## TiSi2 [Fddd], interstitial S, another low site, S takes a site of Si and pushes that atom out, S next to 5 Ti and 6 Si, host Si displaced off the lattice sites, 0.04 Å from the nearest ideal Si site
r2SCAN+rVV10 on rescaled r2SCAN geometries results
remark: not checked against measurements; the lowest interstitial has a host atom off its site, which may take a high barrier to reach
relative energy E$_{rel}$ with respect to the site most favoured by r2SCAN (S with 5 Ti and 4 Si neighbours, host Si pushed off its lattice site, no zero-point correction): 0.08 eV

## cubic cobalt aluminide [No. 221], point defect P$_\text{i}$, other low-energy P position, neighbors Co ×3 and Al ×2, 1.03 Å to the nearest regular Co lattice site, off-site host Co
r2SCAN+rVV10 on rescaled r2SCAN geometries results
remark: not checked against measurements; run without spin, though r2SCAN would give the crystal moments; the small cell strains the interstitial, raising its energy
ZPE-uncorrected site energy measured from the r2SCAN-preferred phosphorus site (coordination of 4 Co and 4 Al): 0.11 eV

## hexagonal tantalum nitride [No. 189], point defect S$_\text{i}$, other low-energy position, S in place of a host N pushed off-site, S neighbors Ta ×5 and N ×3, S offset 0.20 Å from the nearest regular N lattice site
r2SCAN+rVV10 on rescaled r2SCAN geometries results
remark: not checked against measurements; the small cell strains the interstitial, raising its energy
relative energy E$_{rel}$ with respect to the site most favoured by r2SCAN (S with 5 Ta and 6 N neighbours, host N pushed off its lattice site, no zero-point correction): 0.01 eV

## cubic trinickel silicide [No. 221], point defect I$_\text{i}$, another low site, I takes a site of Si and pushes that atom out, I next to 12 Ni, host Si/Ni displaced off the lattice sites, 0.02 Å from the nearest ideal Si site
RPBE on rescaled r2SCAN geometries results
remark: not checked against measurements; the lowest interstitial has a host atom off its site, which may take a high barrier to reach; the whole cell distorts with the interstitial, so it may depend much on the cell's size; the small cell strains the interstitial, raising its energy
energy difference from r2SCAN's most stable I site with 12 Ni neighbors and off-lattice host Ni/Si, excluding ZPE: 0.07 eV